{"compound": "cubic PtAg7", "space_group": "No. 225", "method": "r2SCAN, with independent particles", "extinction coefficient k of the film at 193 nm": 1.28, "n (film, λ = 193 nm)": 1.18, "thickness needed to block 193 nm light to OD 3 [nm]": 86}
{"compound": "rhombohedral Ni2Ge3O8", "space_group": "No. 166", "method": "r2SCAN+U", "calculated density [g/cm^3]": 5.48, "decomposition energy (negative if stable) [meV/atom]": 103}
{"compound": "rhombohedral Y3InO6", "space_group": "No. 148", "method": "DFT-HSE06", "volume [Å^3/atom]": 14.4}
{"compound": "monoclinic Bi2Te3", "space_group": "No. 12", "method": "optB86b-vdW", "formation energy from the elements [eV/atom]": -0.16, "measured": "Bi2Te3 (hexagonal, R-3m): formation enthalpy -78.7 kJ/mol (298 K)"}
{"compound": "(0 0 1)-oriented monoclinic Nb12O29 surface", "space_group": "No. 12", "method": "DFT-r2SCAN", "WF [eV]": 3.27}
{"compound": "C11b Ti2Pd", "method": "r2SCAN+rVV10", "bulk modulus [GPa]": 157}
{"compound": "PrGeO", "space_group": "R-3m", "system": "(10-17) surface", "method": "r2SCAN+rVV10", "γ_surf [J m-2]": 1.06}
{"compound": "(1 0 0)-oriented monoclinic Ni2Mn3O8 surface", "space_group": "No. 12", "method": "r2SCAN+U+rVV10", "γ_surf [J m-2]": 0.93}
{"compound": "tetragonal CoSb2O4", "space_group": "No. 135", "method": "DFT-r2SCAN", "bulk modulus [GPa]": 59}
{"compound": "tetragonal Gd2OsAg", "space_group": "No. 123", "method": "DFT-r2SCAN", "calculated density [g/cm^3]": 11.38, "decomposition energy (negative if stable) [meV/atom]": 4, "cohesive energy [eV/atom]": 5.00, "N(EF) [per eV per atom]": 0.49}
{"compound": "Th3P4-type La3S4", "method": "DFT-r2SCAN", "net magnetization [μ_B/atom]": 0.00}
{"compound": "(1 5 1)-oriented orthorhombic YZrGa3 surface", "space_group": "No. 63", "method": "DFT-r2SCAN", "γ_surf [J m-2]": 1.44}
{"compound": "cubic RbUO3", "space_group": "No. 221", "method": "r2SCAN+U", "calculated density [g/cm^3]": 7.57, "decomposition energy (negative if stable) [meV/atom]": -58}
{"compound": "Sr4Fe3O10", "space_group": "I4/mmm", "method": "Meep, on r2SCAN", "248 nm extinction ratio as a wire-grid polarizer [dB]": 4.7, "wire-grid polarizer transmittance at 248 nm [%]": 62}
{"compound": "(1 0 1)-oriented tetragonal AgZn2AlSe4 surface", "space_group": "No. 121", "method": "r2SCAN+rVV10", "γ_surf [J m-2]": 0.59}
{"compound": "(1 0 1)-oriented monoclinic Sr5Ta2O10 surface", "space_group": "No. 4", "method": "DFT-r2SCAN", "γ_surf [J m-2]": 0.93}
{"compound": "rhombohedral Bi3AsTe6", "space_group": "No. 160", "method": "r2SCAN+D4", "remark": "without LO-TO splitting", "highest optical phonon frequency at Γ [1/cm]": 175}
{"compound": "monoclinic Ca2Pd3O8", "space_group": "No. 12", "method": "DFT-r2SCAN", "net magnetization [μ_B/atom]": 0.00}
{"compound": "monoclinic Gd2ZrO5", "space_group": "No. 15", "method": "DFT-r2SCAN", "remark": "without LO-TO splitting", "highest optical phonon frequency at Γ [1/cm]": 726}
{"compound": "(2 1 0)-oriented cubic LiPd6In8 surface", "space_group": "No. 221", "method": "DFT-r2SCAN", "γ_surf [J m-2]": 0.94}
{"compound": "trigonal Sb4SiS7", "space_group": "No. 164", "method": "HSE06+D3", "net magnetization [μ_B/atom]": 0.00}
{"compound": "orthorhombic Ag2CdSiSe4", "space_group": "No. 31", "method": "HSE06+D3", "net magnetization [μ_B/atom]": 0.00}
{"compound": "orthorhombic Mn8Sn5", "space_group": "No. 62", "method": "DFT-r2SCAN", "rigidity modulus [GPa]": 44, "Young's modulus [GPa]": 107}
{"compound": "monoclinic Sc3SbSe2", "space_group": "No. 15", "method": "DFT-r2SCAN", "ratio of the two largest principal plasma energies (smaller/larger)": 0.91, "α_sol (flat surface) [%]": 55, "daylight transmittance at a film thickness of 10 nm [%]": 50, "−Re(ε)/Im(ε) at a wavelength of 633 nm": 0.00, "reflectance at 633 nm [%]": 27, "absolute reflectance anisotropy between polarizations at 633 nm [points]": 0}